First-principles data

We ran a collision-limit estimate on ωB97M(2)//PBE0-D3(BJ) on the gas-phase reaction InCl3(thf) → InCl3 + THF (thf: tetrahydrofuran) (remark: not checked against measurements) and found that its upper-limit estimate of log10(k∞ / s⁻¹) at T = 200 °C is 5.2, its upper-limit estimate of log10(k∞ / s⁻¹) at T = 300 °C is 7.5 and its upper-limit estimate of log10(k∞ / s⁻¹) at T = 400 °C is 9.0.
We ran HSE06 ΔSCF on r²SCAN+rVV10 geometries on a C atom (bonded to 3 H and Si; C-Si 1.86 Å; one of 2 alike) of intact adsorbed SiMe3(NMe2) on dried non-crystalline SiO2 with strained, surface-exposed Si and free OH at an areal density of 1.4 nm⁻² (adsorbate coverage of 0.69 per nm²) (remark: not checked against measurements; one small patch, and a learned potential made the glass; the surface is metastable, as it has a lower form) and found that its C 1s binding energy shift vs. C bound to 3 H and Si in gas-phase DMATMS is 0.86 eV.
We ran r²SCAN + SOC on triclinic iridium ditelluride in P-1, no. 2 (r2SCAN-relaxed structure, a < b < c) (remark: without dispersion, so weakly bound layers or chains may lie too far apart) and found that its resistivity-mean free path product ρλ in the constant-λ approximation (from the orientationally averaged conductivity) is 31.4 ×10⁻¹⁶ Ω m².
We ran ωB97M(2) with measured sublimation enthalpies on the reaction Mo((CH3)3CN)2Cl2(g) + 2 HCHO(g) → Mo(s) + 3/2 CH3C(CH2)CH3(g) + 2 HCN(g) + 2 CO(g) + 3 H2(g) + 2 HCl(g) (remark: the same calculation in ωB97M-V missed its lab check) and found that its reaction enthalpy at 298 K is 4.64 eV.